Simulation summary

When Fe2TlSe2 (I4/mmm) is calculated with DFT (r2SCAN) (remark: doubtful: it relaxed to a cell whose proportions differ from the given one's by over 8%), the volume per atom is 21.7 Å3/atom.

We ran hybrid DFT (HSE06) on a neutral Lu vacancy in YLuSc2O6 (R3) (40-atom cell) and found that its computed widest band gap in the vicinity of the Fermi level is 4.052 eV, its computed HOMO-LUMO gap is 1.907 eV, its total spin magnetic moment of the cell is 3 Bohr magnetons and its highest spin moment of any atom is 0.742 Bohr magnetons.

We ran DFT (PBEsol) on Pb2SnSSe2 (Imm2) and found that its volume per atom is 26.8 Å3/atom.

When the (001) surface plane of CrAu8Ag2 (P-1) (7.6 Å slab) is calculated with DFT (PBEsol) (remark: not the ground state), the surface energy is 1.29 J m-2.